First-principles data

r²SCAN+rVV10 and r²SCAN run on C4H6O6Zn in P21/c finished: frequency ω of the strongest infrared-active mode = 2940 cm⁻¹, intensity of the strongest infrared line = 3912 km/mol, total infrared intensity = 16413 km/mol, maximum polar-mode LO frequency ωLO = 3219 cm⁻¹
HSE06 hybrid DFT run on vanadium dioxide (VO2) in Pbca finished: optical dielectric constant = 6.53, RI = 2.55, n_max − n_min = 0.231, normal-incidence reflectivity from ε∞ = 0.191, αel = 4.76 Å³ per formula unit [expt.: VO2 (P21/c): electronic permittivity = 9.7, refractive index = 2.76 (at 3400 nm)]